First-principles data

r2SCAN gives Cu5Ga (space group Cmmm) a lowest q = 0 optical phonon frequency ν_opt (minus sign if imaginary) of 145.3 cm-1.
HSE06 predicts that Mg2Zn3CdS2Se4 (space group P1) has a lowest q = 0 optical phonon frequency ν_opt (minus sign if imaginary) of 54.00 cm-1.
PBEsol predicts that CdZn3S2Te2 (space group R3m) has a lowest q = 0 optical phonon frequency ν_opt (minus sign if imaginary) of 25.68 cm-1, a κL perpendicular to c at 300 K of 2.641 W m⁻¹ K⁻¹ and an isotropic average of the lattice thermal conductivity tensor at 300 K in the absence of isotopic disorder of 2.188 W m⁻¹ K⁻¹.
sX-LDA gives B3 BeS (+1% biaxial strain in the (110) plane) a lowest q = 0 optical phonon frequency ν_opt (minus sign if imaginary) of 574.2 cm-1.
PET-MAD-S 1.6 (machine-learned potential) gives NbAs (space group I4_1md) a lowest q = 0 optical phonon frequency ν_opt (minus sign if imaginary) of 146.9 cm-1.
PBEsol predicts that TiIrCu2 (space group P4/mmm) has a lowest q = 0 optical phonon frequency ν_opt (minus sign if imaginary) of 146.7 cm-1, a 300 K lattice-scattering resistivity in the basal plane of 22.34 μΩ·cm, a phonon resistivity ρph parallel to c at T = 300 K of 62.48 μΩ·cm, an electron-phonon coupling parameter of 0.326 and an electron mean free path at 300 K of 4.221 nm.
r2SCAN predicts that LaSc2LuO6 (space group P3m1) (on the lattice of LaY2LuO6) has a lowest q = 0 optical phonon frequency ν_opt (minus sign if imaginary) of 48.78 cm-1, an average ε∞ of 4.486, a long-wavelength index of refraction (isotropic average) of 2.118 and a birefringence n∥ − n⊥ relative to the optic axis of -0.037.
HSE06 predicts that Sn2Pt2S7Te (space group Cm) (+3.6% shear strain between [001] and [010]) has a lowest q = 0 optical phonon frequency ν_opt (minus sign if imaginary) of 71.57 cm-1.
r2SCAN gives Ga3Al3P4As2 (space group Pmm2) a lowest q = 0 optical phonon frequency ν_opt (minus sign if imaginary) of 71.68 cm-1, an average κL at 300 K of 30.54 W m⁻¹ K⁻¹ and an isotropic average of the lattice thermal conductivity tensor at 300 K in the absence of isotopic disorder of 31.08 W m⁻¹ K⁻¹.
r2SCAN+D3(BJ) gives W4S3Se5 (space group P3m1) a lowest q = 0 optical phonon frequency ν_opt (minus sign if imaginary) of 16.12 cm-1.
PBEsol predicts that NiAs-type MgTe (space group P6_3/mmc) (+3% shear strain between [1-100] and [11-20]) has a lowest q = 0 optical phonon frequency ν_opt (minus sign if imaginary) of 93.55 cm-1, an average ε∞ of 9.049 and a long-wavelength index of refraction (isotropic average) of 3.008.
HSE06 predicts that NaAgCdSnO4 (space group I-4) has a lowest q = 0 optical phonon frequency ν_opt (minus sign if imaginary) of 53.30 cm-1.
PET-OMat-S (machine-learned potential) predicts that Pb5S4Te (space group R-3m) (+2% biaxial strain in the (11-20) plane) has a lowest q = 0 optical phonon frequency ν_opt (minus sign if imaginary) of -51.94 cm-1.
rVV10 gives α-nitrogen (N) (at 4.5 GPa) (remark: doubtful: two programs disagree under rVV10) a lowest q = 0 optical phonon frequency ν_opt (minus sign if imaginary) of 37.98 cm-1.
HSE06 gives InB3Sb2As2 (space group Amm2) a lowest q = 0 optical phonon frequency ν_opt (minus sign if imaginary) of -44.27 cm-1.
r2SCAN predicts that InAl4As4Sb (space group R3m) (on the lattice of InAl4P4Sb) has a lowest q = 0 optical phonon frequency ν_opt (minus sign if imaginary) of 31.54 cm-1.
r2SCAN gives MgAu2SnSe3Te (space group Cm) a lowest q = 0 optical phonon frequency ν_opt (minus sign if imaginary) of -44.94 cm-1.
PBEsol predicts that Ra4SbP3H4 (space group R3m) has a lowest q = 0 optical phonon frequency ν_opt (minus sign if imaginary) of 34.74 cm-1.
PBEsol gives RbK3Na4S4 (space group I4mm) a lowest q = 0 optical phonon frequency ν_opt (minus sign if imaginary) of 69.02 cm-1, an average ε∞ of 3.618, a long-wavelength index of refraction (isotropic average) of 1.902 and a birefringence n∥ − n⊥ relative to the optic axis of 0.006.
r2SCAN predicts that BeLiVO4 (space group I-4) (+2.25% biaxial strain in the (100) plane, other dimensions held) has a lowest q = 0 optical phonon frequency ν_opt (minus sign if imaginary) of 217.5 cm-1, an average ε∞ of 3.282 and a long-wavelength index of refraction (isotropic average) of 1.812.
HSE06 gives BiAuF6 (space group Fm-3m) (remark: doubtful: a missing or small moment may come from starting with too little spin, or none) a lowest q = 0 optical phonon frequency ν_opt (minus sign if imaginary) of -693.1 cm-1.
PBEsol predicts that AgBiF4 (space group I4_1/amd) has a lowest q = 0 optical phonon frequency ν_opt (minus sign if imaginary) of 53.68 cm-1, an average ε∞ of 3.502, a long-wavelength index of refraction (isotropic average) of 1.871 and a birefringence n∥ − n⊥ relative to the optic axis of 0.028.
MACE-MPA-0 (machine-learned potential) predicts that Ni2AgAl3 (space group Cmmm) has a lowest q = 0 optical phonon frequency ν_opt (minus sign if imaginary) of 37.91 cm-1.
r2SCAN+D3(BJ) predicts that TaS2 (space group R-3m) (-0.8% uniaxial strain along [1-100]) has a lowest q = 0 optical phonon frequency ν_opt (minus sign if imaginary) of 224.6 cm-1.